Computed values

At the r²SCAN+rVV10 level, Sr2CaAuN (P4/mmm) shows an imaginary dielectric function ε2 (interband only) at 3 eV of 5.7 and an imaginary dielectric function ε2 (interband only) at 5 eV of 5.8. According to r2SCAN meta-GGA, Pd5In3 (Cmmm) has an elastic constant C11 of 171 GPa, an elastic constant C12 of 130 GPa, an elastic constant C13 of 135 GPa, an elastic constant C22 of 177 GPa, an elastic constant C23 of 109 GPa and an elastic constant C33 of 185 GPa.